formula	case	method	remark	result
Ir(111) + 15.7 F/nm² (adsorbed on the bare surface)	A = 0.76 nm² per surface cell	RPBE//r2SCAN+rVV10	r2SCAN+rVV10 missed its lab check on level shifts	work function 8.29 eV; change in work function from the unmodified surface 2.93 eV
CO on Rh(111)	lateral cell area: 1.01 nm²	rev-vdW-DF2	-	work function (12.9 per nm²) 7.44 eV; mean Bader charge per adsorbate (12.9 per nm²) -0.18 e; work function (15.9 per nm²) 7.61 eV; mean Bader charge per adsorbate (15.9 per nm²) -0.17 e